First-principles data

Compound	Symmetry	Case	Method	Remark	Result
AlN	P6₃mc, No. 186	I2-type BSF on (0001), short supercell	HSE06 on r²SCAN geometries	the same calculation in r2SCAN missed its lab check on alloys	fault energy 226 mJ/m²
bilayer of α-In2Se3-type Ga2Se3 (fourfold side down) on α-In2Se3-type Ga2Se3 (fourfold side up) sliding from AcBbA BaAcB to AcBbA CbBaC stacking	-	sites labeled bottom to top, uppercase for anions and lowercase for cations	DFT (LDA)	not checked against measurements; the LDA lacks long-range dispersion	interlayer binding energy (in AcBbA CbBaC stacking) 9.32 meV/Å²